Al2O3 (R-3c), (01-11) surface, corundum-type structure, 11.8 Å slab, relaxed in the 1×1 cell, a corrugated cut whose sides interlock by 0.44 Å, with O outermost on both sides, for the O atom 0.68 Å below the outermost atom by r2SCAN meta-GGA (remark: may depend on the slab's thickness) => z − z_bulk (z along the outward surface normal) -0.06 Å, in-plane shift Δr_∥ from the bulk lattice site 0.09 Å, q_Bader -1.65 e, shortest O-Al interatomic distance 1.765 Å
silicon dioxide (P4_12_12, tetragonal), α-cristobalite structure, in tension along [110], other stresses relaxed by r2SCAN meta-GGA (remark: the structure may change to another form before the highest stress; past the peak, where the crystal may have given way; past the first instability in r2SCAN) => d(Si–O) of the most stretched bond at tensile strain ε = 55% 2.126 Å
TiN(111) with a complete NH monolayer at the would-be N positions, adsorbed product of the step N-H* + SiH(NMe2)3 → N-SiH(NMe2)2* + HNMe2, coverage 1.08 per nm² by r2SCAN on r2SCAN+rVV10 geometries (remark: an idealized termination; the product may have lower forms) => work function Φ of the adsorbate/substrate system 2.67 eV
tantalum disilicide (P6_222, hexagonal), chromium-on-silicon substitution (Cr_Si), rich limits set by the pure elements or spontaneous vacancies, ignoring other compounds by RPBE on r2SCAN geometries (remark: not checked against measurements) => solution energy of Cr under Ta-rich conditions, relative to bulk Cr 0.87 eV, solution energy of Cr under Si-rich conditions, relative to bulk Cr 1.54 eV
amorphous GaZnO_x (Ga/Zn = 1/1), O atom (bonded to 2 Ga and 1 Zn; 3.91 Å from the defect) at interstitial H (charge -1; as a hydroxyl; nearest metals Zn at 2.4 Å, Ga at 2.5 Å, Ga at 2.6 Å, Zn at 2.6 Å and Ga at 2.9 Å) by r2SCAN meta-GGA (remark: not checked against measurements; a learned potential made the glass; metals trap two of the electrons; without the cell's charged background, about 0.2 eV higher per unit of positive charge; with the core hole its sign may differ) => initial-state chemical shift of the O 1s binding energy from its mean in the defect-free film 0.08 eV, O 1s BE shift (initial state only, same atom, defective minus pristine) 0.10 eV
MoF5* → MoF4* + F* on Mo(110) precovered with 7.1 CH3/nm², 1.12 nm² cell by RPBE//rev-vdW-DF2 (remark: the layer rearranges into a higher form than its reference, and a lower one may exist; the barrier may be too high, as the path starts above the reactants' lowest state) => forward activation barrier from the adsorbed reactant 0.63 eV
β-Si3N4(0001) functionalized with NH2 at 6.0/nm² and NH at 6.0/nm², band of the antisymmetric Si-N stretch of N bonded to Hf and two Si (one mode per cell) at the reacting site after the step N-H* + N-HfCl3* → (N)2HfCl2* + HCl (earlier: HfCl4 binds at N-H and loses Cl as HCl), 1.5 nm² cell by DFT (PBEsol) (remark: such values missed their lab check in r2SCAN+rVV10; another conformer than in r2SCAN+rVV10; the product may have lower forms) => harmonic vibrational wavenumber ν̃ 1090 1/cm
pristine Co(0001), F atom (in F4W; bonded to W, and to Co of the surface; one of 2 alike) of the adsorbed product of the step WF5* → WF4* + F* (earlier: WF6 dissociates at its bond to F), coverage 1.19 per nm² by PBEsol ΔSCF on r2SCAN+rVV10 geometries (remark: its lab check passed, but had no case like this; the product may have lower forms) => F 1s binding energy (referenced to the Fermi level, calibrated to one measured line) 684.69 eV
the gas-phase ligand exchange NiCp(NO) + AlH3 → NiH(NO) + AlH2Cp by ωB97X-D3(BJ) => Al-C distance (new bond, second product) 2.23 Å, Al-C Mayer BO (bond formed, product 2) 1.88, Hirshfeld charge at the Al center of the second product 0.40 e
monoclinic zirconium dioxide, titanium-vacancy pair (Ti_Zr–V_O), in its lowest form at each charge by HSE06 hybrid DFT (remark: the supercell may bias an open shell's anisotropy; not checked against measurements) => min eig(P_ij), elastic dipole tensor, q = +1, E_F − E_VBM = 0 (positive for expansion) -9.7 eV, elastic dipole tensor, middle principal component, q = +1, E_F at VBM, positive if the defect expands the lattice -3.0 eV, maximum eigenvalue of the elastic dipole tensor P_ij for q = +1 and E_F = E_VBM (positive = expansive) -1.6 eV
CHC on Rh(100), 1.16 nm² cell by r2SCAN+rVV10//rev-vdW-DF2 (remark: a forced packing, past saturation) => mean formation energy per adsorbate at 10.3 per nm², against CH4(g) and H2(g) 3.22 eV, mean formation energy per adsorbate at 11.2 per nm², against CH4(g) and H2(g) 3.50 eV
yttrium aluminum nitride YAl3N4 (Cm, monoclinic), rhenium-on-yttrium substitution (Re_Y), an ordered alloy by HSE06 hybrid DFT (remark: spin-orbit coupling matters here, and is left out; less sure for a partly filled d or f shell; a charge may not be stable; the carriers may be the host's own; the host's gap may be too narrow) => transition level ε(+4/+3) measured from the VBM 0.24 eV, transition level ε(+4/+3) measured down from the CBM 3.49 eV